Computed values

DFT (PBEsol) predicts that a neutral lead-site vacancy (V_Pb) (next to 3 S and 3 Se) in trigonal Pb3S2Se (P-3m1) (24-atom host supercell, chemical potentials taken from the elemental phases) has an E_form of 2.3 eV.
RPBE predicts that a neutral N interstitial in GeSi5N8 (I-4) (28-atom cell, from the pure elements) (remark: doubtful: it includes the strain energy of another functional's geometry) has an E_form of 4.5 eV.